DFT results

Calculations on CaBa4Se3S2 (space group Cm) with r²SCAN+SOC (remark: doubtful: it includes the strain energy of another functional's geometry) yield an E_form of -2.4 eV/atom.
Calculations on tetragonal K2PBr5 (space group I4mm, No. 107) with HSE06 (remark: doubtful: it includes the strain energy of another functional's geometry) yield an E_form of -1.1 eV/atom.
With PBEsol, we obtain for orthorhombic MgCd4S2Se3 (space group Imm2, No. 44) an E_form of -0.7 eV/atom.
With PET-OMat-S+D3(BJ) (machine-learned potential), we obtain for monoclinic Au3NbSe2STe (space group Cm, No. 8) a shear sound speed (polycrystalline) of 1.423 km s⁻¹ and a ΘD (elastic) of 157.5 K.
With r2SCAN, we obtain for tetragonal CoSi2 (space group I4/mcm, No. 140) (pressure: 4.5 GPa) (remark: without LO-TO splitting) a highest optical phonon frequency at Γ of 457 cm^-1.
With WC, we obtain for ZnTe (space group P6422) (+1.2% biaxial strain in the (11-20) plane) a softest optical mode frequency at q = 0 (negative if unstable) of 33.18 cm^-1.
With DD-r²SCANH+SOC, we obtain for orthorhombic CsRb2MgBr5 (space group Immm, No. 71) (+0.75% (100) biaxial strain) a computed minimum direct band gap of 6.795 eV.
With HSE12, we obtain for YNiGa2 (space group R-3m) (on the lattice of YNiSi2) a computed energy band gap of 0.0 eV.